At the HSE06 level, interstitial K (K_i) in diamond cubic Si (space group Fd-3m, cubic) (charge +1) shows a distance between K and its 4 nearest Si neighbours of 2.56 Å, a stretching force constant between potassium and each of its 4 nearest silicon atoms of 6.6 eV/Å², a K–Si distance (5th to 10th nearest Si atoms) of 2.82 Å and a K–Si stretching force constant for the 5th to 10th nearest Si atoms of 3.6 eV/Å².